{"compound": "Ni5Pt7", "space_group": "Pmm2, No. 25", "method": "MEAM (force field)", "volume [Å³ per atom]": 13.4}
{"compound": "In2SeS", "space_group": "P-6m2", "method": "r2SCAN+D3(BJ)", "volume [Å³ per atom]": 28.0}
{"compound": "Pb3HfTi2O9", "space_group": "P4/mmm", "system": "at 1.5 GPa", "method": "r²SCAN", "volume [Å³ per atom]": 12.7}
{"compound": "Zn4Cu3Ag", "space_group": "P4/mmm, No. 123", "system": "uniaxially strained by -0.75% along [001]", "method": "r2SCAN+D3(BJ)", "volume [Å³ per atom]": 12.9}